Calculations on Eu2CuAl4Ge2 [I4/mmm] with r2SCAN+U, with Eu²⁺ and U = 5 eV yield a position of the lowest empty 4f level by r2SCAN+U of 8.5 eV and a position of the highest filled 4f level by r2SCAN+U of -1.8 eV.
Calculations on EuAlBO4 [I-4] with r2SCAN+U, with Eu²⁺ and U = 5 eV yield a position of the lowest empty 4f level by r2SCAN+U of 12.3 eV and a position of the highest filled 4f level by r2SCAN+U of 1.9 eV.
Calculations on LiEuCl3 [R3c] with r2SCAN+U, with Eu²⁺ and U = 5 eV yield a position of the lowest empty 4f level by r2SCAN+U of 12.0 eV and a position of the highest filled 4f level by r2SCAN+U of 1.7 eV.
With r2SCAN+U, with Eu²⁺ and U = 5 eV, we obtain for Eu3(PO4)2 [P-3m1] a position of the lowest empty 4f level by r2SCAN+U of 12.9 eV and a position of the highest filled 4f level by r2SCAN+U of 2.4 eV.
Calculations on EuH2P2O5 [Amm2] with r2SCAN+U, with Eu²⁺ and U = 5 eV yield a position of the lowest empty 4f level by r2SCAN+U of 13.3 eV and a position of the highest filled 4f level by r2SCAN+U of 2.7 eV.
With r2SCAN+U, with Eu²⁺ and U = 5 eV, we obtain for EuYBeF7 [R3] a position of the lowest empty 4f level by r2SCAN+U of 14.4 eV and a position of the highest filled 4f level by r2SCAN+U of 3.5 eV.
Calculations on EuSi(BO3)2 [R-3] with r2SCAN+U, with Eu²⁺ and U = 5 eV yield a position of the lowest empty 4f level by r2SCAN+U of 13.3 eV and a position of the highest filled 4f level by r2SCAN+U of 2.7 eV.
With r2SCAN+U, with Eu²⁺ and U = 5 eV, we obtain for EuSO4 [I-42m] a position of the lowest empty 4f level by r2SCAN+U of 13.5 eV and a position of the highest filled 4f level by r2SCAN+U of 2.6 eV.
Calculations on EuZr(BO3)2 [R-3c] with r2SCAN+U, with Eu²⁺ and U = 5 eV yield a position of the lowest empty 4f level by r2SCAN+U of 13.3 eV and a position of the highest filled 4f level by r2SCAN+U of 2.4 eV.
With r2SCAN+U, with Eu²⁺ and U = 5 eV, we obtain for LiEuF3 [Pnma] a position of the lowest empty 4f level by r2SCAN+U of 15.1 eV and a position of the highest filled 4f level by r2SCAN+U of 4.3 eV.
Calculations on Eu2IrPt [Amm2] with r2SCAN+U, with Eu²⁺ and U = 5 eV yield a position of the lowest empty 4f level by r2SCAN+U of 9.4 eV and a position of the highest filled 4f level by r2SCAN+U of -0.7 eV.
With r2SCAN+U, with Eu²⁺ and U = 5 eV, we obtain for EuGaBO4 [P63] a position of the lowest empty 4f level by r2SCAN+U of 12.5 eV and a position of the highest filled 4f level by r2SCAN+U of 2.0 eV.
With r2SCAN+U, with Eu²⁺ and U = 5 eV, we obtain for EuZrS3 [Pnma] a position of the lowest empty 4f level by r2SCAN+U of 10.0 eV and a position of the highest filled 4f level by r2SCAN+U of -0.2 eV.
Calculations on EuNi4Au [F-43m] with r2SCAN+U, with Eu²⁺ and U = 5 eV yield a position of the lowest empty 4f level by r2SCAN+U of 9.0 eV and a position of the highest filled 4f level by r2SCAN+U of -0.4 eV.
Calculations on EuClF [P4/nmm] with r2SCAN+U, with Eu²⁺ and U = 5 eV yield a position of the lowest empty 4f level by r2SCAN+U of 13.3 eV and a position of the highest filled 4f level by r2SCAN+U of 2.7 eV.
Calculations on EuGa2Se4 [Cccm] with r2SCAN+U, with Eu²⁺ and U = 5 eV yield a position of the lowest empty 4f level by r2SCAN+U of 10.1 eV and a position of the highest filled 4f level by r2SCAN+U of -0.4 eV.
Calculations on CaEu2(PO4)2 [R-3m] with r2SCAN+U, with Eu²⁺ and U = 5 eV yield a position of the lowest empty 4f level by r2SCAN+U of 13.0 eV and a position of the highest filled 4f level by r2SCAN+U of 2.3 eV.